Computed values

| crystal | system | functional | remark | adsorption energy (negative if bound) [eV] |
|---|---|---|---|---|
| AlCl3 adsorbed on α-cristobalite SiO2(101) with 4.9 single silanols per nm² | coverage 0.61 per nm², intact | RPBE-D3//r2SCAN+rVV10 | the same calculation in r2SCAN+rVV10 missed its lab check; counts from the monomer, though the vapour can be largely dimers | -1.38 |